DFT results

Crystal, Space group, Method, Remark, Energy of mixing from BaSrZr2O6 and BaCaZr2O6 in the P4/mmm structure [meV/atom]
ordered Ba0.5Sr0.25Ca0.25ZrO3, "I4/mmm, No. 139", AM05, doubtful: it includes the strain energy of another functional's geometry, 0.370